DFT results

## barium fluoride [P4/nmm]
DFT (r2SCAN) results
D_calc: 5.36 g cm⁻³
energy relative to competing phases: 57 meV atom⁻¹
cohesive energy of the solid: 5.39 eV atom⁻¹
experiment: BaF2 (Fm-3m): cohesive energy = 5.297 eV per atom; BaF2 (phase not stated): density = 4.89 g/cm³ (cubic)

## Si2Ti3 [P63/mmc]
DFT (r2SCAN) results
D_calc: 4.37 g cm⁻³
energy relative to competing phases: 23 meV atom⁻¹
cohesive energy of the solid: 5.46 eV atom⁻¹
total DOS at the Fermi energy: 0.49 per eV per atom

## MgSn2Te4 [R-3m]
r2SCAN+rVV10 results
D_calc: 6.02 g cm⁻³
energy relative to competing phases: 34 meV atom⁻¹
cohesive energy of the solid: 3.12 eV atom⁻¹
total DOS at the Fermi energy: 0.38 per eV per atom

## Bi7CaO32V8 [P1]
DFT (r2SCAN) results
D_calc: 6.35 g cm⁻³
energy relative to competing phases: 28 meV atom⁻¹
cohesive energy of the solid: 5.22 eV atom⁻¹

## Hf6NTe2 [P21212], no spin
DFT (r2SCAN) results
D_calc: 11.07 g cm⁻³
cohesive energy of the solid: 6.11 eV atom⁻¹
total DOS at the Fermi energy: 0.399 per eV per atom

## Ti2MoC2O2 [P63/mmc]
DFT (r2SCAN) results
D_calc: 5.34 g cm⁻³
energy relative to competing phases: 86 meV atom⁻¹
cohesive energy of the solid: 6.83 eV atom⁻¹

## KLiTa4Te3 [Cmcm]
DFT (r2SCAN) results
D_calc: 8.66 g cm⁻³
energy relative to competing phases: 31 meV atom⁻¹
cohesive energy of the solid: 5.14 eV atom⁻¹
total DOS at the Fermi energy: 0.51 per eV per atom

## germanium [P2/m]
r2SCAN+rVV10 results
D_calc: 5.30 g cm⁻³
energy relative to competing phases: 48 meV atom⁻¹
cohesive energy of the solid: 4.01 eV atom⁻¹
total DOS at the Fermi energy: 0.05 per eV per atom
experiment: Ge (diamond cubic, Fd-3m): density = 5.323 g/cm³ (293 K); Ge (diamond, Fd-3m): cohesive energy = 3.85 eV per atom (0 K)

## BaAs2O6 [P-31m]
DFT (r2SCAN) results
D_calc: 5.22 g cm⁻³
cohesive energy of the solid: 4.67 eV atom⁻¹

## MgNiTe [F-43m]
r2SCAN+rVV10 results
D_calc: 6.36 g cm⁻³
energy relative to competing phases: 194 meV atom⁻¹
cohesive energy of the solid: 3.57 eV atom⁻¹
total DOS at the Fermi energy: 0.01 per eV per atom

## Bi6Cl6MoO9 [C2/m]
r2SCAN+D4 results
D_calc: 7.18 g cm⁻³
energy relative to competing phases: 32 meV atom⁻¹

## GaSn3 [I-42d]
r2SCAN+rVV10 results
D_calc: 6.94 g cm⁻³
cohesive energy of the solid: 3.20 eV atom⁻¹
total DOS at the Fermi energy: 0.452 per eV per atom